Simulation summary

compound & space group & method & volume [Å³/atom] \\
\hline
YCu2Zn & Pnma & r2SCAN & 16.6 \\
WMo2CrC4 & Pmm2 & PBEsol & 9.7 \\